DFT results

| crystal | symmetry | system | method | remark | electron affinity (EA) [eV] | measured |
|---|---|---|---|---|---|---|
| CrISe | #59 | two-dimensional (2D) nanosheet, 3L | DFT-HSE06 | - | 5.07 | - |
| AgFrS (100) | #63 | 10.7-Å-thick slab | DFT-HSE06 | - | 2.05 | - |
| CoH3Sc (100) | #63 | 6.9-Å-thick slab | DFT-HSE06 | - | 2.88 | - |
| InGaSe2 | Pmma | sheet, 2 layers | DFT (LDA) | - | 4.71 | - |
| HRbS (11-20) | #160 | 12.9-Å-thick slab | DFT-r2SCAN | - | 1.27 | - |
| O4VW (100) | #31 | 5.6-Å-thick slab | DFT-HSE06 | - | 3.76 | - |
| S2TeTl2 (110) | #36 | 17.8-Å-thick slab | r2SCAN+rVV10 | - | 3.60 | - |
| LiCdI3 | C2/m | sheet, 2 layers | HSE06+D3 | - | 3.29 | - |
| ordered Ga0.75Al0.25As (11-20) | #156 | 6.0-Å-thick slab | PBE0@PBE | - | 3.91 | - |
| CuGdO3 (100) | #62 | 12.5-Å-thick slab | HISS | - | 5.26 | - |
| Cd5S3Te2 | R3m | (11-20) surface, 8.6 Å film | optPBE-vdW | - | 4.38 | - |
| MgGaAs | C2 | (100) surface, 14.8 Å film | MVS | - | 4.12 | - |
| BrOSc | #59 | two-dimensional (2D) nanosheet, 1L nanosheet | rVV10 | - | 4.12 | - |
| CdSe (100) | #59 | 6.5-Å-thick slab | DFT-PBEsol | - | 4.28 | CdSe (P63mc): electron affinity 4.95 eV (approximate value) |
| BaSn2Te3 | P-1 | (010) surface, 7.0 Å film | DFT-r2SCAN | - | 4.58 | - |
| Br3LiSn (010) | #11 | 8.6-Å-thick slab | MS-PBEl | - | 2.90 | - |
| BiSbSe3 | #31 | two-dimensional (2D) nanosheet, 3L | r2SCAN+D4 | doubtful | 4.10 | - |
| Ag2O6TeZn2 (010) | #12 | 13.8-Å-thick slab | DFT-PBEsol | - | 4.40 | - |
| Ga3In3SeTe5 | #8 | two-dimensional (2D) nanosheet, 1L nanosheet | mBEEF | doubtful | 3.80 | - |
| InSbSe3 | #156 | two-dimensional (2D) nanosheet, 1L nanosheet | r2SCAN+D3(BJ) | doubtful | 4.44 | - |
| HfSSe | #11 | two-dimensional (2D) nanosheet, 2L | HSE06+D3(BJ) | - | 4.89 | - |
| AsNaSr (110) | #216 | 12.6-Å-thick slab | DFT-r2SCAN | - | 2.47 | - |
| InAl3As3Sb | Cm | (010) surface, 10.4 Å film | mBEEF | - | 4.37 | - |
| PbCl2 | - | (001) film, about 9 Å thick, with Br for the outermost Cl | DFT (LDA) | - | 3.54 | - |